Computed values

formula & space group & method & position of the reflectivity dip [nm] & minimum reflectance of the dip [%] \\
\hline
La2YAg2 & P4/mbm & r2SCAN & 420 & 38 \\
LaNiP2 & I-4m2 & r2SCAN & 560 & 36 \\
Mg3Pd2Ga & P4/mmm & r2SCAN & 670 & 71 \\
ZrNb2Mo & Immm & r2SCAN & 440 & 54 \\
Zr3Rh2PdZn3 & P-62m & r2SCAN & 610 & 52 \\
Ho$_{7}$Rh$_{3}$ & P6$_{3}$mc, #186 & r2SCAN & 520 & 49 \\
HfIr3 & Pm-3m & r2SCAN & 450 & 43 \\
La$_{3}$Pt$_{4}$Zn$_{2}$ & C2/m, #12 & r2SCAN & 500 & 41 \\
Au$_{3}$Zn$_{4}$ & R$\bar{3}$m, #166 & r2SCAN & 440 & 55 \\
YMgSb & I4/mmm, #139 & r2SCAN+rVV10 & 600 & 35 \\
Mg2Pt2In & Immm & r2SCAN & 460 & 40 \\
NbV5Mo4 & P4/mmm & r2SCAN & 420 & 55 \\
TaRhIrGa & I-4m2 & r2SCAN & 570 & 50 \\
TiPd$_{4}$Al$_{5}$ & P4/mmm, #123 & r2SCAN & 420 & 34 \\
MoMnCo$_{2}$ & P4/mmm, #123 & r2SCAN & 720 & 52 \\
CaRhAs & I4/mmm, #139 & r2SCAN & 600 & 39 \\
Fe2Co & P-3m1 & r2SCAN & 410 & 50 \\
WCo3 & Pm-3m & r2SCAN & 400 & 63 \\
Ba2Sr3Ga5Sn & P-6m2 & r2SCAN & 440 & 46 \\
La5NiGe3 & P63/mcm & r2SCAN & 590 & 48 \\
TiMnCu$_{4}$In$_{2}$ & P4/mmm, #123 & r2SCAN & 410 & 43 \\
Y$_{6}$MgTe$_{8}$ & Fm$\bar{3}$m, #225 & r2SCAN+rVV10 & 620 & 9 \\
CaY5As6 & C2/m & r2SCAN+rVV10 & 440 & 28 \\
La$_{6}$Ru$_{2}$PdBr$_{3}$ & C2/m, #12 & r2SCAN+rVV10 & 520 & 35 \\